{"formula": "gallium(III) arsenide", "case": "interstitial antimony (Sbᵢ) diffusion, path: the lowest for long-range travel, charge +1", "xc": "DFT-PBEsol", "remark": "a rival form or path lies close; the same calculation in r2SCAN missed its lab check", "activation volume for migration (positive when the barrier increases with pressure) [Å^3]": -3.4, "dE_m/dε for in-plane biaxial strain, (001) plane (ε > 0 in tension, min. over orientations) [meV/%]": 16, "rate of change of the diffusion barrier with equibiaxial tensile strain in the (001) plane, highest value over orientations [meV/%]": 16, "min. dE_m/dε over orientations (uniaxial stress ∥ [110], tensile ε > 0) [meV/%]": -44, "upper limit over orientations of the slope of hopping barrier versus tensile strain, uniaxial loading along [110] [meV/%]": 60}
{"formula": "monoclinic zirconium oxide", "case": "fluorine–vacancy pair moving on the oxygen sublattice, path: the lowest for long-range travel within one plane, charge +1", "xc": "DFT-HSE06", "remark": "a rival form or path lies close; not checked against measurements", "activation volume for migration (positive when the barrier increases with pressure) [Å^3]": -0.8, "strain derivative of the migration barrier for biaxial strain in the (001) plane (tensile positive) [meV/%]": 0, "change in migration barrier per unit tensile strain, uniaxial stress along [100] [meV/%]": -7}
{"formula": "indium(III) phosphide", "case": "interstitial palladium (Pdᵢ) diffusion, path: the lowest for long-range travel, charge 0", "xc": "DFT-HSE06", "remark": "the same calculation in r2SCAN missed its lab check", "activation volume for migration (positive when the barrier increases with pressure) [Å^3]": 1.0, "dE_m/dε for in-plane biaxial strain, (001) plane (ε > 0 in tension, min. over orientations) [meV/%]": -5, "rate of change of the diffusion barrier with equibiaxial tensile strain in the (001) plane, highest value over orientations [meV/%]": -3, "min. dE_m/dε over orientations (uniaxial stress ∥ [110], tensile ε > 0) [meV/%]": -22, "upper limit over orientations of the slope of hopping barrier versus tensile strain, uniaxial loading along [110] [meV/%]": 16}
{"formula": "A-type lanthanum(III) oxide", "case": "interstitial palladium (Pdᵢ) diffusion, path: the lowest for long-range travel within one plane, charge +2", "xc": "DFT-HSE06", "remark": "a rival form or path lies close; not checked against measurements", "activation volume for migration (positive when the barrier increases with pressure) [Å^3]": 7.0, "strain derivative of the migration barrier for biaxial strain in the (001) plane (tensile positive) [meV/%]": 63, "min. dE_m/dε over orientations (uniaxial stress ∥ [100], tensile ε > 0) [meV/%]": -20, "upper limit over orientations of the slope of hopping barrier versus tensile strain, uniaxial loading along [100] [meV/%]": 49}